{"compound": "Rb2LiIrF6", "space_group": "Fm-3m", "method": "DFT-r2SCAN", "NN Ir–F separation [angstrom]": 2.03, "NN Li–F separation [angstrom]": 2.10, "NN Rb–F separation [angstrom]": 2.92}